1. monoclinic Ge3SiO8 [P2_1/c, #14], gap: HSE06, wavelength: 589, thickness: 500: r2SCAN with independent particles and HSE06's gap, where absorption reaches 1 per μm (remark: 0.86 eV above the gap) threshold energy hν for an absorption coefficient of 1 per micron 5.30 eV
2. triclinic Cu5In2Al3O10 [P-1, #2], gap: HSE06, wavelength: 589, thickness: 500: r2SCAN with independent particles and HSE06's gap, where absorption reaches 1 per μm (remark: by direct transitions alone, 1.42 eV above the indirect gap) threshold energy hν for an absorption coefficient of 1 per micron 4.05 eV